DFT results

Crystal	Space group	System	Functional	Remark	Result
indium aluminum phosphide In5AlP6	Pmm2, No. 25	-	DFT-r2SCAN	-	calculated largest energy gap near the Fermi level 1.365 eV; calculated ε(lowest unoccupied) − ε(highest occupied) 1.365 eV
Sr3Cu2Sn4 intermetallic	C2/m, No. 12	(110) surface plane, 8.5 Å film	DFT-PBEsol	-	calculated VBM–CBM gap 0.00 eV
Co2PtRh12 intermetallic	I4/m, No. 87	-	DFT-HSE06	-	average volume per atom 13.6 Å^3/atom
alpha-HGaO2	Pnma	(010) surface, 7.4 Å film	SevenNet-0 (machine-learned potential)	-	surface energy 1.12 J/m^2
CoMnS3	P21/m	(100) surface, 17.0 Å film	DFT-PBEsol	-	nearest-neighbor distance averaged over all atoms 2.213 angstrom; slab thickness between the outermost nuclei 16.39 angstrom; minimum nearest-neighbour distance 2.150 angstrom
La2Ni2Ag intermetallic	P4/mbm, No. 127	(101) surface plane, 11.8 Å film	DFT-r2SCAN	-	density of states within about 0.2 eV of the Fermi energy 0.731 states/eV per atom
Na2LaSbTe4	P2/m, No. 10	-	PET-OMAD-S (machine-learned potential)	-	formation energy from the elements -0.82 eV/atom
sodium lanthanum thallium selenide NaLa2TlSe4	P2/m, No. 10	-	WC	-	average volume per atom 30.0 Å^3/atom
A15 Mo3Pt	-	Co replacing Pt (Co_Pt), 1 in 8	DFT-HSE06	doubtful	substitutional energy 0.55 eV
MgZr2ScRu2 intermetallic	I4mm, No. 107	-	DFT-r2SCAN	-	formation energy from the elements -0.47 eV/atom
RuPtAl2	P4/mmm	neutral Pt-on-Al antisite, 32-atom cell, from the pure elements	PET-MAD-S 1.6 (machine-learned potential)	-	E_f 2.50 eV
titanium vanadium aluminum carbide Ti4VAl2C3	R3m, No. 160	neutral Ti-site vacancy (v_Ti) (site 3 of 4), 40-atom cell, from the pure elements	r2SCAN+D3(BJ)-ATM	-	E_f 4.85 eV